Computed values

When the band of the Si-O stretch of O bonded to Hf and Si (mixed with the Hf-O stretch of O bonded to Hf and Si; one mode per cell) at the reacting site before the step O-Hf(C5H5)2Cl* + H2O → O-Hf(C5H5)2(OH)* + HCl (earlier: HfCp2Cl2 binds at O-H and loses Cl as HCl) on (101) surface of α-cristobalite SiO2 with 4.9 Q³ silanols/nm² (1.6 nm² cell) is calculated with r2SCAN+rVV10 (remark: not checked against measurements), the infrared intensity (per cell, field normal to the surface) is 440 km/mol.
When the band of the symmetric C-H stretch of CH3 bonded to Al (2 modes per cell) at the reacting site after the step O-H* + AlMe3 → O-AlMe2* + CH4 on OH-terminated amorphous InGaZnO4 (6.9 OH nm⁻²) (1.2 nm² cell) is calculated with PBEsol (remark: not checked against measurements; one small patch, and a learned potential made the glass; the product may have lower forms), the infrared intensity (per cell, field normal to the surface) is 4.1 km/mol.